crystal; system; method; remark; result
the reaction AlH3Cl* → AlH2Cl* + H* on Ir(111); -; RPBE//rev-vdW-DF2; "this method puts whole depositions too far uphill; a bond is so stretched that an adsorbate may be little more than its pieces"; ΔEr (each adsorbed species calculated separately) 0.02 eV
reaction Ti(CH3)(Cp)* → Ti(CH3)* + (Cp)* on N/Ti-terminated TiN(100); -; r²SCAN+rVV10//rev-vdW-DF2; this method puts whole depositions too far uphill; ΔEr (each adsorbed species calculated separately) 1.96 eV
MoCl3(a) → MoCl2(a) + Cl(a) on the Mo(111) facet; -; r²SCAN+rVV10//rev-vdW-DF2; this method puts whole depositions too far uphill; ΔEr (each adsorbed species calculated separately) -0.24 eV
surface reaction Ru(OH)* + H* = Ru* + H2O* on the (10-11) facet of Ru; -; r²SCAN+rVV10//rev-vdW-DF2; this method puts whole depositions too far uphill; ΔEr (each adsorbed species calculated separately) 1.09 eV
the reaction CH3O* → HCHO* + H* on Si-terminated C54-TiSi2(111); -; rev-vdW-DF2; not checked against measurements; ΔEr (each adsorbed species calculated separately) 0.41 eV
the reaction cyclo[C(CH)CCCHCH]* → CHCCHCHCC* on Si-terminated IrSi(011) (axes b < a < c); -; optB88-vdW//rev-vdW-DF2; not checked against measurements; ΔEr (each adsorbed species calculated separately) 1.36 eV
the reaction W((CH3)3CN)(N(CH3)2)* → W(N(CH3)2)* + (CH3)3CN* on W(110); -; optB88-vdW//rev-vdW-DF2; this method puts whole depositions too far uphill; ΔEr (each adsorbed species calculated separately) 0.19 eV
Si(111) whose top-layer Si atoms each carry one Cl; "etch step (*Si)SiCl3 → *SiCl + SiCl2(g) (SiCl2 leaving; once the site has reacted with 2 HCl), 1.15 nm² surface cell"; HSE06-D3(BJ)//r²SCAN+rVV10 with a ωB97M-V cluster correction; "r2SCAN+rVV10 missed its lab check on desorption; includes the strain of a crowded layer"; "ΔE_rxn including desorption of the products 0.23 eV; product desorption energy 0.38 eV"
reaction NiCl2* + Si* → NiCl* + SiCl* on Ni/Si-terminated NiSi(111); -; optB88-vdW//rev-vdW-DF2; this method puts whole depositions too far uphill; ΔEr (each adsorbed species calculated separately) -0.39 eV
CH2NCH2 dissociation into CH2N and CH2 on the Si-terminated (011) surface of PtSi (lattice axes b < a < c); -; r²SCAN+rVV10//rev-vdW-DF2; not checked against measurements; ΔEr (each adsorbed species calculated separately) -0.04 eV
ligand-dissociation step Co(CH3CH(CH2)NC(CH3)NCH(CH3)CH3)* ⟶ Co* + CH3CH(CH2)NC(CH3)NCH(CH3)CH3* at the Co(0001) surface; -; r²SCAN+rVV10//rev-vdW-DF2; "this method puts whole depositions too far uphill; its magnetic state may differ from rev-vdW-DF2's"; ΔEr (each adsorbed species calculated separately) 0.01 eV
α-AlF3(01-12) at its sixfold site; "ligand transfer F* + BCl3 → Cl* + BFCl2, which hands Cl to a top Al atom (originally bonded to 6 F; already with 1 Cl in place of as many F), 1.92 nm² cell"; RPBE//r²SCAN+rVV10; "not checked against measurements; the ligand ends on another atom"; E_rxn, isolated reactants to isolated products -0.12 eV
reaction Mo((CH3)3CNH)N* → Mo((CH3)3CN)N* + H* on Mo/N-terminated β-Mo2N(001); -; optB88-vdW//rev-vdW-DF2; "this method puts whole depositions too far uphill; the program warned about an electronic state"; ΔEr (each adsorbed species calculated separately) -0.13 eV
Rh(111) clean surface; reaction ZnEt2 → ZnEt* + Et* (dissociative adsorption), 0.99 nm² surface cell; r²SCAN+rVV10; "not checked against measurements; r2SCAN+rVV10's magnetism here may be an artefact"; "reaction energy from separated reactants to product -2.52 eV; energy change from the separated reactants to the product, at the best site located -2.62 eV"
amorphous Al2O3 with 7.2 OH/nm²; "reaction O-H* + MoCp2H2 → O-MoH2(C5H5)* + CpH (MoCp2H2 = bis(cyclopentadienyl)dihydridomolybdenum) at a full inhibitor layer of acetic acid (bound by AcOH + OH* → C2H3O2* + H2O; 5.4 per nm²), less one molecule per cell,, 1.11 nm² supercell"; ωB97M-V//r²SCAN+rVV10; "not checked against measurements; one patch of a glass that a learned potential made; the reference layer relaxed to a lower form; the separated products may be too high; the slab has a lower form"; ΔE, separated reactants → separated products 1.44 eV
bond-breaking step that turns adsorbed CHNH into adsorbed CNH plus hydrogen adatom on Al/Co-terminated CoAl(110); -; optB88-vdW//rev-vdW-DF2; not checked against measurements; ΔEr (each adsorbed species calculated separately) 0.06 eV
CH2NH2(a) → CH2NH(a) + H(a) on the Ni(111) facet; -; r²SCAN+rVV10//rev-vdW-DF2; not checked against measurements; ΔEr (each adsorbed species calculated separately) -0.20 eV
the reaction SiI3OCH3* → CH3O* + SiI3* on Si-terminated TaSi2(10-12); -; RPBE//rev-vdW-DF2; not checked against measurements; ΔEr (each adsorbed species calculated separately) -0.85 eV
reaction RuCl4* + Si* → RuCl3* + SiCl* on Ru/Si-terminated CsCl-type RuSi(110); -; RPBE//rev-vdW-DF2; this method puts whole depositions too far uphill; ΔEr (each adsorbed species calculated separately) -1.29 eV
H transfer from adsorbed CH3N to the Mo/Si-terminated tetragonal MoSi2(110) surface to give CH2N* and H*; -; optB88-vdW//rev-vdW-DF2; not checked against measurements; ΔEr (each adsorbed species calculated separately) 0.37 eV
reaction NH* + O* → OH* + N* on Si-terminated CoSi2(111) precovered with 16.1 Si per nm²; surface cell area 1.12 nm²; optB88-vdW//rev-vdW-DF2; "not checked against measurements; the surface itself rearranges"; ΔEr (each adsorbed species calculated separately) -0.37 eV
PH(a) → H(a) + P(a) dissociation step on the Al-terminated RuAl(100) facet; -; r²SCAN+rVV10//rev-vdW-DF2; not checked against measurements; ΔEr (each adsorbed species calculated separately) -0.57 eV
reaction of adsorbed TaCl2 with adsorbed H to form adsorbed TaCl and adsorbed HCl on the Al-terminated (110) facet of Al3Ta; -; optB88-vdW//rev-vdW-DF2; this method puts whole depositions too far uphill; ΔEr (each adsorbed species calculated separately) 1.73 eV
low-k organosilicate glass (SiCOH) with a 1:1 CH3:Si ratio (Si22C22O33H66 supercell); reaction Si-O + NH3 → Si-NH2 + H-O of one molecule with one Si-O bond, for one representative 1.63 Å Si–O bond, attacked Si coordinated by 3 O and 1 C, leaving O by 2 Si, Si–O–Si angle 148°; r²SCAN+rVV10; "this method missed its lab check on reaction energies; the glass is a bond-switching model"; reaction energy relative to the gas-phase molecule and the pristine glass (negative = exothermic) 0.57 eV
bond-breaking step that turns adsorbed IrF6 into adsorbed IrF5 plus fluorine adatom on Al/Ir-terminated IrAl(110); -; RPBE//rev-vdW-DF2; "this method puts whole depositions too far uphill; the surface itself rearranges"; ΔEr (each adsorbed species calculated separately) -2.32 eV
adsorbate-free β-Si3N4(0001); reaction HfCl4 → HfCl3* + Cl* (dissociative adsorption), 1.50 nm² surface cell; rev-vdW-DF2//r²SCAN+rVV10; "not checked against measurements; other bonds change too"; reaction energy from separated reactants to product -5.31 eV
amorphous HfO2 with 6.7 OH per nm²; "reaction O-H* + Ru(tmm)(CO)3 → O-Ru(CO)3(tmm·H)* (Ru(tmm)(CO)3 = tricarbonyl(trimethylenemethane)ruthenium) at a full inhibitor layer of butylphosphonic acid (bound by BuPO3H2 + OH* → PC4H10O3* + H2O; 3.3 per nm²), less one molecule per cell,, 1.19 nm² cell"; r²SCAN+rVV10; "not checked against measurements; a product has no bond to the surface, and might desorb; one patch of a glass that a learned potential made"; reaction energy from the separated reactants to the adsorbed products -0.48 eV
amorphous SiBCN containing 8 atomic percent hydrogen (modeled as Si28B24N54C8H10); reaction Si-C + H2 → Si-H + H-C of one molecule with one Si-C bond, representative scissile bond of 1.96 Å, attacked Si center bearing 3 N and 1 C, departing C bearing 1 B and 3 Si, angled 80°, 108° and 134° from that bond; r²SCAN on r²SCAN+rVV10 geometries; "the same calculation in r2SCAN+rVV10 missed its lab check on reaction energies; the glass is a bond-switching model; other bonds change too; this glass's gap and easiest reactions may be those of defects"; reaction energy relative to the gas-phase molecule and the pristine glass (negative = exothermic) 0.74 eV
the reaction C2H2* → 2 CH* on Si-terminated NiSi2(111); -; r²SCAN+rVV10//rev-vdW-DF2; not checked against measurements; ΔEr (each adsorbed species calculated separately) 1.45 eV
amorphous SiO2 substrate (OH coverage 4.1 nm⁻²) on which Mo(CO)6 has reacted to give surface-bound Mo(CO)5 and free CO; reaction Mo(CO)5* + H2 → Mo(CO)4(H2)* + CO, 1.45 nm² supercell; rev-vdW-DF2//r²SCAN+rVV10; "not checked against measurements; one patch of a glass that a learned potential made; the slab has a lower form"; "reaction energy from the separated reactants to the adsorbed products 0.85 eV; ΔE, separated reactants → separated products 0.95 eV; desorption energy of the gaseous by-product 0.10 eV"
the reaction Al(CH3CH(CH2)CH3)(N(CH3)2)* → Al(CH3CH(CH2)CH3)* + N(CH3)2* on Al-terminated γ-TiAl(110); -; rev-vdW-DF2; this method puts whole depositions too far uphill; ΔEr (each adsorbed species calculated separately) 0.21 eV
reaction TiCpCl3* → Ti(cyclo[CCHCHCHCH])Cl3* + H* on Al-terminated Al3Ti(110); -; RPBE//rev-vdW-DF2; this method puts whole depositions too far uphill; ΔEr (each adsorbed species calculated separately) 0.33 eV